DFT results

the reaction SiH3N(CH3)2* → N(CH3)2* + SiH3* on Si-terminated C54-TiSi2(111) precovered with 17.6 Ti per nm², 1.36 nm² cell by harmonic transition-state theory on rev-vdW-DF2 (remark: this method missed its lab check on clean surfaces' barriers; the program warned about an electronic state; an adsorbed state may be short-lived; it may split as it lands; may be too fast, as any rise to the separated fragments isn't counted) => lg(k_fwd/s⁻¹) at 200 °C 11.3, lg(k_fwd/s⁻¹) at 300 °C 11.6, lg(k_fwd/s⁻¹) at 400 °C 11.9
the reaction HI* → H* + I* on Ru(0001) precovered with 11.8 F per nm², 1.02 nm² cell by harmonic transition-state theory on r2SCAN+rVV10//rev-vdW-DF2 (remark: the same calculation in rev-vdW-DF2 missed its lab check on clean surfaces' barriers) => lg(k_fwd/s⁻¹) at 200 °C 7.3, lg(k_fwd/s⁻¹) at 300 °C 8.3, lg(k_fwd/s⁻¹) at 400 °C 9.0, log10 of the reverse rate coefficient in s⁻¹ per surface site at 300 °C, for unit coverages of the reacting species 3.2